* TaWTe4 [Pmn21]: r2SCAN+rVV10 layer thickness between outermost atomic planes 4.27 angstrom, center-to-center distance between adjacent layers in the bulk 6.82 angstrom, shortest distance between atoms in adjacent layers 3.77 angstrom
* LiScGeS3 [P21/m]: r2SCAN+rVV10 layer thickness between outermost atomic planes 9.08 angstrom, center-to-center distance between adjacent layers in the bulk 10.47 angstrom, shortest distance between atoms in adjacent layers 3.04 angstrom